Simulation summary

Sr2CuTeO6 (I4/m); r2SCAN shifted to the HSE06 gap; n∞ 1.96; electronic part of the relative permittivity (εel) 3.83; refractive index at 589 nm 2.01; optical birefringence (λ → ∞) 0.057; optical anisotropy Δn (589 nm) 0.069; Abbe number Vd 25
YBiFe2O6 (R3); r2SCAN+U; elastic constant C15 -1.0 GPa